monoclinic HfO2 [P21/c], N on O's site next to Sr on Hf's site, charge +2, at a 3-fold site of O, C1 symmetry, local vibrational mode: the 2nd highest of 2 by PBEsol at r2SCAN's lattice (remark: its lab check passed, but had no case like this) → harmonic wavenumber for a supercell of 96 lattice sites with single-k-point sampling 853 cm^-1
H-covered Si(001)-2×1, band of the twist of SiH2 bonded to two Si (2 modes per cell) at the reacting site before the step H* + H* → H2(g) (with both atoms from the first of two neighbouring top atoms that aren't dimerised (SiH-H and SiH-H); each site atom also has an outer H), 2.4 nm² cell by DFT-PBEsol → intensity-weighted average harmonic wavenumber 577 cm^-1